r2SCAN run on Y2ScIrAl3Sn2 in #38 finished: theoretical density = 6.426 g/cm³, mean distance to the closest neighbouring atom = 2.753 Å, length of lattice vector a = 4.267 Å, b lattice parameter = 12.26 Å, cell parameter along the c axis = 7.247 Å, d_avg (Al site to first-shell neighbours) = 2.976 Å
r2SCAN run on VNb7 in #123 finished: theoretical density = 8.332 g/cm³, mean distance to the closest neighbouring atom = 2.821 Å, length of lattice vector a = 4.613 Å, cell parameter along the c axis = 6.568 Å, ⟨d⟩ from the Nb site to its 8 NNs = 2.834 Å
r2SCAN+rVV10 run on SnSiC2 in #160 finished: theoretical density = 5.269 g/cm³, mean distance to the closest neighbouring atom = 1.954 Å, length of lattice vector a = 3.032 Å, cell parameter along the c axis = 40.58 Å, d_avg (Sn site to first-shell neighbours) = 2.378 Å
PBEsol run on SrWF6 in #12 finished: theoretical density = 5.589 g/cm³, mean distance to the closest neighbouring atom = 2.030 Å, length of lattice vector a = 6.719 Å, b lattice parameter = 6.373 Å, cell parameter along the c axis = 5.695 Å, lattice parameter β (conventional cell) = 110.1 °
r2SCAN run on Ir7Sn in Fm-3m finished: theoretical density = 20.46 g/cm³, mean distance to the closest neighbouring atom = 2.759 Å, length of lattice vector a = 7.805 Å, ⟨d⟩ from the Sn site to its 12 NNs = 2.759 Å
PBEsol run on Ti5Cd3 in #65 finished: theoretical density = 6.825 g/cm³, mean distance to the closest neighbouring atom = 2.870 Å, length of lattice vector a = 8.228 Å, b lattice parameter = 8.307 Å, cell parameter along the c axis = 4.105 Å, ⟨d⟩ from the Cd site to its 12 NNs = 2.924 Å
PBEsol run on LiNi5 in #189 finished: theoretical density = 7.979 g/cm³, mean distance to the closest neighbouring atom = 2.432 Å, length of lattice vector a = 4.247 Å, cell parameter along the c axis = 4.001 Å, ⟨d⟩ from the Li site to its 12 NNs = 2.463 Å
PBEsol run on NaIn3 in Pm-3m finished: theoretical density = 6.176 g/cm³, mean distance to the closest neighbouring atom = 3.269 Å, length of lattice vector a = 4.623 Å, ⟨d⟩ from the Na site to its 12 NNs = 3.269 Å
PBEsol run on Mn3Sn in #194 finished: theoretical density = 8.883 g/cm³, mean distance to the closest neighbouring atom = 2.494 Å, length of lattice vector a = 5.368 Å, cell parameter along the c axis = 4.248 Å, ⟨d⟩ from the Sn site to its 12 NNs = 2.703 Å
r2SCAN run on SnPbGe3Si in #9 finished: theoretical density = 5.869 g/cm³, mean distance to the closest neighbouring atom = 2.528 Å, length of lattice vector a = 7.357 Å, b lattice parameter = 12.74 Å, cell parameter along the c axis = 7.355 Å, lattice parameter β (conventional cell) = 110.1 °
PBEsol run on Mn2Fe2CoNi3 in Fmmm (remark: doubtful: the cells may differ in a second way, such as a distortion that only some of them made, so their differences needn't come from the stated change) finished: theoretical density = 8.870 g/cm³, mean distance to the closest neighbouring atom = 2.470 Å, length of lattice vector a = 6.984 Å, b lattice parameter = 6.988 Å, cell parameter along the c axis = 7.005 Å, ⟨d⟩ from the Co site to its 12 NNs = 2.472 Å
r2SCAN run on antifluorite Mg2Ge in #225 finished: theoretical density = 3.138 g/cm³, mean distance to the closest neighbouring atom = 2.752 Å, length of lattice vector a = 6.355 Å, ⟨d⟩ from the Ge site to its 8 NNs = 2.752 Å; vs observed: density 3.09 g/cm³ (298 K), a = 6.38 Å (antifluorite, 298 K)